{"compound": "Rb₃RaH₅", "space_group": "No. 164", "system": "species: H2", "method": "r2SCAN meta-GGA", "ΔE for H₂ release [eV per molecule]": 1.03, "first-stage gravimetric H₂ release capacity [%]": 0.62}